{"compound": "amorphous mixed oxide of indium, gallium and zinc in the atomic proportions 2:3:1", "system": "O atom (of those within 4 Å) whose 1s level changes most at an O vacancy holding one H (charge +1)", "method": "LAK on r2SCAN geometries", "remark": "such values missed their lab check; a learned potential made the glass; some sites include a lasting rearrangement of the glass", "absolute value of C_Q(¹⁷O), averaged over the 3 sites with 2 In + 2 Ga coordination [MHz]": 2.66, "absolute value of C_Q(¹⁷O), averaged over the 5 sites with 1 In + 2 Ga coordination [MHz]": 5.38, "¹⁷O quadrupole coupling constant magnitude C_Q averaged over the 4 sites where the ¹⁷O bonds to 1 In, 1 Ga and 1 Zn [MHz]": 4.54}
{"compound": "amorphous mixed oxide of indium, gallium and zinc in the atomic proportions 1:4:1", "system": "hydroxyl's O at interstitial H (charge +1)", "method": "LAK on r2SCAN geometries", "remark": "such values missed their lab check; a learned potential made the glass; some sites include a lasting rearrangement of the glass", "site-averaged magnitude of C_Q for ¹⁷O (32 sites) [MHz]": 6.03, "minimum magnitude of the ¹⁷O quadrupolar coupling constant C_Q over 32 sites [MHz]": 3.21, "maximum absolute nuclear quadrupole coupling constant C_Q of oxygen-17 among 32 sites [MHz]": 7.56, "variability (1 SD) in the magnitude of the ¹⁷O QCC (C_Q) across 32 sites [MHz]": 1.07, "site-averaged ¹⁷O quadrupolar coupling magnitude abs(C_Q) over 7 sites bonded to 2 Ga [MHz]": 6.30, "absolute value of C_Q(¹⁷O), averaged over the 6 sites with 1 Ga + 1 Zn coordination [MHz]": 6.41}
{"compound": "a-Ga-Zn-O (cation ratio Ga:Zn = 2:1)", "system": "O atom (of those within 4 Å) whose 1s level changes most at an O vacancy holding two H (charge 0)", "method": "HSE06 on r2SCAN geometries", "remark": "such values missed their lab check; a learned potential made the glass", "site-averaged magnitude of C_Q for ¹⁷O (8 sites) [MHz]": 4.06, "minimum magnitude of the ¹⁷O quadrupolar coupling constant C_Q over 8 sites [MHz]": 2.30, "maximum absolute nuclear quadrupole coupling constant C_Q of oxygen-17 among 8 sites [MHz]": 6.43, "variability (1 SD) in the magnitude of the ¹⁷O QCC (C_Q) across 8 sites [MHz]": 1.61}
{"compound": "non-crystalline In2O3", "system": "O atom (of those within 4 Å) whose 1s level changes most at an O vacancy (charge 0)", "method": "LAK on r2SCAN geometries", "remark": "such values missed their lab check; a learned potential made the glass; most sites may ionize in a larger cell; some sites aren't minima in HSE06; some sites include a lasting rearrangement of the glass", "site-averaged magnitude of C_Q for ¹⁷O (21 sites) [MHz]": 3.23, "minimum magnitude of the ¹⁷O quadrupolar coupling constant C_Q over 21 sites [MHz]": 1.19, "maximum absolute nuclear quadrupole coupling constant C_Q of oxygen-17 among 21 sites [MHz]": 5.45, "variability (1 SD) in the magnitude of the ¹⁷O QCC (C_Q) across 21 sites [MHz]": 1.27, "site-averaged ¹⁷O quadrupolar coupling magnitude abs(C_Q) over 8 sites bonded to 3 In [MHz]": 4.48, "site-averaged ¹⁷O quadrupolar coupling magnitude abs(C_Q) over 13 sites bonded to 4 In [MHz]": 2.46}